{"compound": "RaSr7Al12O24Se2", "space_group": "No. 160", "method": "r2SCAN meta-GGA", "crystallographic density D_x [g cm⁻³]": 3.46, "energy relative to the most stable decomposition products [meV/atom]": 10, "E_coh per atom [eV/atom]": 6.06}
{"compound": "SrIrIn4", "space_group": "No. 51", "method": "r²SCAN+rVV10", "crystallographic density D_x [g cm⁻³]": 8.59, "energy relative to the most stable decomposition products [meV/atom]": -17, "E_coh per atom [eV/atom]": 3.83, "density of states at the Fermi energy [per eV per atom]": 0.23}